tetragonal Gd₂AgZn(110) surface (#123), thickness t = 10.1 Å | PBEsol+U+SOC | magnetic moment per atom: 3.78 μB/atom
monoclinic MnAsS₄ (#12) | DFT-LDA | magnetic moment per atom: 0.33 μB/atom
cubic K₃ReH₆(110) surface (#225), thickness t = 9.0 Å | TASK | magnetic moment per atom: 0.07 μB/atom
triclinic Li₂TlMnBr₆(100) surface (#2), thickness t = 20.8 Å | HSEsol | magnetic moment per atom: 0.40 μB/atom
rhombohedral Ba₃NiS₄ (#167) | SCAN+rVV10 | magnetic moment per atom: 0.25 μB/atom
orthorhombic CoVO₄(110) surface (#63), thickness t = 13.5 Å | HSE06 hybrid DFT | magnetic moment per atom: 0.11 μB/atom
cubic Cs₂NaTiCl₆ (#225) | DFT (PBEsol) | magnetic moment per atom: 0.10 μB/atom
cubic CoFe(110) surface (#221), thickness t = 5.9 Å | HSE06 hybrid DFT | magnetic moment per atom: 2.47 μB/atom